First-principles data

Within r²SCAN+rVV10, tetragonal (P42/nmc) Hf0.5Zr0.5O2 with Sn on 6.25% of the cation sites (clamped to the polar phase's (001) plane at -2% biaxial strain, in its own lowest orientation, one quasi-random Hf15Zr15Sn2O64 cell) (remark: the tetragonal cell is distorted, and is tetragonal only on average) is found to have an effective coordination number of O of 3.2 and a mean bond length of O of 2.123 Å.
Within r²SCAN+rVV10, antipolar orthorhombic (Pbca) Hf0.5Zr0.5O2 with Gd on 6.25% of the cation sites and compensating vacancies on 1.56% of the O sites (clamped to the polar phase's (001) plane at +3% biaxial strain, in its own lowest orientation, one quasi-random Hf15Zr15Gd2O63 cell) is found to have an effective coordination number of O of 3.4 and a mean bond length of O of 2.161 Å.